Calculated properties

crystal, symmetry, system, method, vacuum work function [eV]
LiMnAl2, Fm-3m, (331) surface, r2SCAN, 3.81
LaSbS, P21/m, (001) surface, r²SCAN+rVV10, 4.51
Co3Mn(10-10) slab, "P6_3/mmc, #194", -, r2SCAN, 4.24
Mn2C(111) slab, "Pbcn, #60", -, r2SCAN, 3.81